PET-OMAD-S (machine-learned potential) gives La₂AsSb (space group Fd-3m, #227) a transverse speed of sound in a polycrystal of 2.302 km/s and an elastic Debye temperature of 242.5 K. r2SCAN+D4 predicts that 3R-Lu₂CCl₂ (at 1 GPa) has a hole mass (harmonic mean over directions) of 0.977 m_e. DFT-PBEsol predicts that ScTiCoZn (space group P4mm, #99) has a net moment of 0.05 μB/atom. DFT-PBEsol predicts that Zn₃InAlSe₆ (space group R3, #146) (+1.5% biaxial strain in the (0001) plane) has a mean electron mass of 0.13 m_e. hybrid DFT (HSE06) predicts that CdMg₃S₄ (space group Pmm2, #25) has a density of 2.790 g/cm³, a mean distance to the nearest neighbour of 2.460 Å, a lattice constant a of 4.045 Å, a lattice constant b of 8.084 Å, a lattice constant c of 5.707 Å and a mean distance from the S site to its 4 nearest neighbours of 2.475 Å. DFT-PBEsol predicts that CrFePt₆ (space group P4/mmm, #123) has a density of states within about 0.2 eV of the Fermi level of 1.247 states/eV per atom, a spin polarisation near the Fermi level of 27.53 % and a largest spin moment on one atom of 3.242 μB. hybrid DFT (HSE06) predicts that Sn₂In₂Te₅ (space group P3m1, #156) (P3m1 order with 21% unlike pairs) (remark: doubtful: it includes the strain energy of another functional's geometry) has an energy of formation of -0.30 eV/atom. DFT-PBEsol predicts that Sc₄SnAsTe₂ (space group P2/m, #10) (on the lattice of Sc4GeAsTe2) has a bulk modulus of 89 GPa.